DFT results

Within hybrid DFT (HSE06), the (10-10) facet of Mn5Ni intermetallic [P-62m] (3.7 Å film) is found to have an electron work function of 4.60 eV.
The (110) facet of Y2ScZn intermetallic [P4mm] (12.1 Å film) was studied in hybrid DFT (HSE06), where its electron work function equals 3.06 eV.
Within DFT (r2SCAN), the (101) facet of Ti4CoBi2 intermetallic [I4/mcm] (10.9 Å film) is found to have an electronic DOS in a window of about ±0.2 eV centered on the Fermi energy of 0.957 states/eV per atom.
Mg_{Cr} (12-fold site) in Cr [Pm-3n] (3.12% Mg) was studied in DFT-PBEsol, where its electronic DOS in a window of about ±0.4 eV centered on the Fermi energy equals 0.902 states/eV per atom.
Within hybrid DFT (HSE06), the (11-20) facet of barium rhodium antimonide BaRh2Sb [R-3m] (4.5 Å film) is found to have an electron work function of 3.54 eV.
Br_{O} (site 3 of 4) in barium zirconium oxide Ba4Zr3O10 [I4/mmm] (1 in 20) was studied in DFT (r2SCAN), where its a equals 4.226 Å, its lattice parameter c equals 31.34 Å, its mean shortest interatomic distance from the doping site equals 2.880 Å and its relative change in volume per atom equals 4.638 %.
Vac_{Ta}^{0} in TiTaFeCo intermetallic [F-43m] (32-atom cell, from the pure elements) was studied in SevenNet-0 (machine-learned potential), where its formation enthalpy equals 2.00 eV.
Within SOGGA, Vac_{Zn}^{0} (site 3 of 5) in CuZn15 intermetallic [P-6m2] (48-atom cell, Zn-rich) (remark: doubtful: it includes the strain energy of another functional's geometry) is found to have a formation enthalpy of 0.43 eV.
Within DFT (r2SCAN), Cd_{Al} in actinium vanadium aluminum oxide Ac2VAlO6 [Fm-3m] (1 in 4) (remark: doubtful: the run may have ended in a false, metastable or unconverged electronic or spin state) is found to have an electronic DOS in a window of about ±0.4 eV centered on the Fermi energy of 0.282 states/eV per atom and a spin polarisation of the electronic states near the Fermi level of 100 %.
I_{Te} (site 6 of 7) in Mo3VSeTe7 [P3m1] (1 in 21) was studied in TM, where its total spin magnetic moment of the cell equals 1.979 μB and its maximum spin magnetic moment on a single atom equals 0.675 μB.
Sr_{Ca} in calcium bismuth selenide Ca2Bi2Se5 [P-3m1] (1 in 8) was studied in r2SCAN+D3(BJ), where its substitution energy equals 0.03 eV.
Within DFT (r2SCAN), a freestanding sheet of zirconium tin telluride ZrSnTe4 is found to have an electronic DOS in a window of about ±0.4 eV centered on the Fermi energy of 0.371 states/eV per atom.
Within DFT (r2SCAN), CrRu5 [Cm] is found to have an electronic DOS in a window of about ±0.4 eV centered on the Fermi energy of 0.876 states/eV per atom.
WAu5ZnPd [Fmm2] was studied in DFT (r2SCAN) (remark: doubtful: the cell and its end members may not have kept one structure), where its ΔH_mix relative to WAu5Pd2 (Fmmm) and WAu5Zn2 (Fmmm) equals -22.42 meV atom⁻¹.
GaAl3P2Sb2 [Cm] was studied in SevenNet-l3i5+D3(BJ) (machine-learned potential), where its formation energy equals -0.27 eV atom⁻¹.
Within hybrid DFT (HSE06), the (010) AcHO2 surface [P21/m] (12.2 Å film) is found to have an ionization energy of 4.66 eV.
A neutral Fe vacancy (site 1 of 2) in tavorite LiFeSO4F [P-1] (32-atom cell) was studied in r2SCAN+rVV10 (remark: doubtful: the moment doesn't fit the electron count, so bands are partly filled on this k-mesh), where its total spin magnetic moment of the cell equals 5.059 μB and its maximum spin magnetic moment on a single atom equals 3.909 μB.
Within DFT-PBEsol, the (11-20) Li2Ba2PSb surface [P-6m2] (7.0 Å film) is found to have a computed Eg (direct) of 0.398 eV.
Within DFT-PBEsol, Vac_{Ru}^{0} (8-fold site) in Sc4Ru3Ga intermetallic [R-3m] (32-atom cell) is found to have an electronic DOS in a window of about ±0.4 eV centered on the Fermi energy of 0.522 states/eV per atom.
Within DFT (r2SCAN), the (100) Si2CSn surface [Fmm2] (16.5 Å film) is found to have a γ_surf of 1.03 J m⁻².
the (11-20) SrGeF surface [R-3m] (4.1 Å film) was studied in WC (remark: doubtful: it includes the strain energy of another functional's geometry), where its γ_surf equals 0.60 J m⁻².
Within DFT (r2SCAN), the (100) facet of calcium gold silicide CaAu2Si2 [I4/mmm] (6.5 Å film) is found to have a mean nearest-neighbour (NN) spacing of 2.553 Å, a geometric slab thickness excluding atomic radii of 4.754 Å and a minimum interatomic distance of 2.324 Å.
Within hybrid DFT (HSE06), S_{O} (next to 1 Ge) in CaTiGeO5 [C2/c] (1 in 20) is found to have a computed maximum gap around the Fermi energy of 4.218 eV and a computed ε(lowest unoccupied) − ε(highest occupied) of 4.218 eV.
A neutral Pt-on-Cu antisite (site 4 of 4) in Pt2AuCu9 [P4/mmm] (48-atom cell) was studied in DFT-PBEsol, where its electronic DOS in a window of about ±0.4 eV centered on the Fermi energy equals 0.376 states/eV per atom.